ZrSiC₂ (space group P3m1)
functional: PET-OMat-S (machine-learned potential)
ΔHf: -0.02 eV atom⁻¹

Sr5Pb3 (space group I4/mmm)
functional: r²SCAN
volumetric mass density: 6.013 g cm⁻³
average nearest-neighbor distance: 3.707 Å
lattice parameter a: 7.533 Å
lattice constant c: 10.31 Å
average distance d_avg from Sr to the 12 nearest atoms: 3.727 Å
average distance d_avg from Pb to the 12 nearest atoms: 3.727 Å

TiSiC₂ (space group P3m1)
functional: r²SCAN
cell volume per atom: 11.7 Å³ per atom

SnInAu₂ (space group P6̄m2)
functional: GGA-PBEsol
remark: doubtful
average vF: 10.41 10⁵ m/s
intraband plasma energy for polarisation parallel to the c axis: 5.949 eV